Within LDA, Pt1 S2 Se2 Zr1 in Pm, monoclinic (remark: doubtful) is found to have a m$_{e}$* of 0.58 m₀.

Within PBE0@PBE, WMoS4 in Pmma is found to have a calculated minimum vertical band gap of 2.658 eV. In experiments on Mo0.5W0.5S2 (alloy, P63/mmc), the smallest direct gap is 1.86 eV (300 K, A exciton transition energy, exciton binding not added).